Computed values

Q: What does r2SCAN+rVV10 give for an N atom (bonded to H, C and N, and to Ru of the surface) of intact adsorbed 1,2,4-triazole on adsorbate-free Ru(0001) (coverage = 0.99/nm2)?
A: The bonded N–H distance is 1.02 angstrom, the bonded N–C distance is 1.45 angstrom, the length of the N–N bond is 1.45 angstrom, the N–Ru bond length to the surface is 2.12 angstrom and the Δz above the uppermost heavy atom of the adsorbate-free surface is 2.0 angstrom.

Task: estimate the PBE0-D3(BJ)//ωB97X-D3(BJ) result for gas-phase negative ion formation via e⁻ + SiCl(OH)3 → Si(OH)3⁻ + Cl (remark: not checked against measurements).
Answer: thermodynamic threshold energy at 0 K 3.77 eV

Q: What does r2SCAN+rVV10 give for antipolar o-Hf0.5Zr0.5O2 (Pbca) containing 6.25% Al and 3.12% Ce on a cation basis plus compensating V_O on 1.56% of the O sublattice (zero external stress, random alloy modelled by one Zr15Hf14Al2CeO63 SQS)?
A: The CN_eff(Ce) is 5.8, the average bond length of Ce is 2.236 angstrom, the CN_eff(O) is 3.4 and the average bond length of O is 2.122 angstrom.

Q: What does ωB97X-D3(BJ) give for gaseous GeH (name: germylidyne radical)?
A: The Hirshfeld partial charge on germanium is 0.11 e, the Hirshfeld partial charge on hydrogen is -0.11 e, the Ge Hirshfeld spin population is 0.97 and the H Hirshfeld spin population is 0.03.

Task: estimate the transition-state theory on ωB97M-V//r2SCAN+rVV10 result for the reaction O-H* + MoO2Cl2 → O-MoO2Cl* + HCl at a full inhibitor layer of CF3COOH (bound by CF3COOH + OH* → C2O2F3* + H2O; 3.6 per nm²), less one molecule per cell, on a-Al2O3 (7.2 OH/nm²) (A = 1.11 nm², P = 10 Pa) (remark: not checked against measurements; one patch of a glass that a learned potential made; the slab has a lower form; with estimated vibrations).
Answer: Arrhenius activation energy of the surface reaction starting from the adsorbed state at 400 °C 0.76 eV, log10 of the forward rate constant from the adsorbed state (s⁻¹) at 400 °C 7.5, log10 of the backward rate constant (s⁻¹) at 400 °C 9.3, base-10 logarithm of the product desorption rate constant in s⁻¹ at 400 °C 13.1 and log10 of the reaction probability per impingement at T = 400 °C -2.6

Q: What does transition-state theory on HSE06-D3(BJ)//r2SCAN+rVV10 give for the reaction CH3O3S* + H2O → MeSO3H + OH* at a full inhibitor layer of methanesulfonic acid (bound by MeSO3H + OH* → CH3SO3* + H2O; 3.4 per nm²) on a-SiO2 (4.1 OH/nm²) (A = 1.45 nm², P = 10 Pa) (remark: r2SCAN+rVV10 missed its lab check on layers' densities and losses; one patch of a glass that a learned potential made; the loss may only thin the layer; the slab has a lower form)?
A: The log₁₀ of the net reaction rate per surface site (s⁻¹) at 150 °C, side reactions ignored is -5.9, the log₁₀ of the net reaction rate per surface site (s⁻¹) at 250 °C, side reactions ignored is -4.8, the log₁₀ of the net reaction rate per surface site (s⁻¹) at 350 °C, side reactions ignored is -4.0 and the log₁₀ of the net reaction rate per surface site (s⁻¹) at 450 °C, side reactions ignored is -3.5.

Task: estimate the harmonic transition-state theory on rev-vdW-DF2 result for the reaction Ir(acac)(CO)2* → Ir(CH3C(O)CC(CH3)O)(CO)2* + H* on Ir(211) (acac: acetylacetonate) (remark: this method missed its lab check on barriers).
Answer: decadic logarithm of the forward rate coefficient in s⁻¹ at 200 °C 4.2, decadic logarithm of the forward rate coefficient in s⁻¹ at 300 °C 5.9, decadic logarithm of the forward rate coefficient in s⁻¹ at 400 °C 7.1, log10 of the reverse rate constant in s⁻¹ at 300 °C, per site at unit coverages 1.0 and log10 of the reaction probability per gas-surface collision at 300 °C 0.0

Task: estimate the RPBE//r2SCAN+rVV10 result for the removal of one surface atom as SCl2(g) on monolayer MoS2, after replacing 8.6 S per nm² by Cl (1.40 nm² cell) (remark: not checked against measurements; a rebuilt layer, which a real surface needn't reach; an upper bound; its electronic state is in doubt).
Answer: ΔE_removal at the most favorable site found, with any ligands drawn from the surface 5.19 eV

Q: What does DFT-PBEsol give for a ruthenium antisite on the aluminum site (Ru_Al) in B2 ruthenium aluminide (remark: not checked against measurements)?
A: The isotropic elastic dipole (positive for lattice expansion) is 2.6 eV.

Q: What does transition-state theory on r2SCAN+rVV10 give for the reaction Hf(MeCp)2Me(OMe) → C14H19HfO* + H* (by C-H scission; Hf(MeCp)2Me(OMe) = methoxo(methyl)bis(methylcyclopentadienyl)hafnium) on bare Cu(111) (1.48 nm² cell, gas at 10 Pa) (remark: this method missed its lab check on sticking probabilities)?
A: The Arrhenius activation energy of the surface reaction starting from the adsorbed state at 250 °C is 1.00 eV, the log10 of the prefactor of the reaction from the adsorbed state in s⁻¹ at 250 °C is 10.9, the log10 of the forward rate constant from the adsorbed state (s⁻¹) at 250 °C is 1.3, the log10 of the backward rate constant (s⁻¹) at 250 °C is 2.3 and the log10 of the reaction probability per impingement at T = 250 °C is -5.9.

Task: estimate the RPBE on r2SCAN+rVV10 geometries result for one Fe atom on free-standing monolayer 1H-MoSe2 with two neighbouring empty Se columns (remark: the same calculation in r2SCAN+rVV10 missed its lab check).
Answer: E_ads at the most favorable site, referenced to the isolated atom, positive for binding 3.62 eV, saddle-point energy for passing through, measured from the free-atom limit -3.15 eV, ΔE at the most stable site, relative to an adatom on the defect-free sheet -2.45 eV and energy at the top of the pass-through path measured from the adatom state on the pristine monolayer -1.98 eV

Task: estimate the HSE06 on r2SCAN geometries result for an O atom (bonded to 1 In, 1 Ga and 2 Zn at 1.91 to 2.13 Å) in a-InGaZnO4 obtained at a quenching rate of 3 K ps⁻¹ (defect-free, melt-quenched sample 1) (remark: such values missed their lab check; a learned potential made the glass).
Answer: oxygen-17 quadrupolar coupling C_Q -2.91 MHz